Simulation summary

formula, symmetry, method, bulk modulus [GPa]
trigonal TaSiC2, "P3m1, No. 156", PET-MAD-S 1.6 (machine-learned potential), 209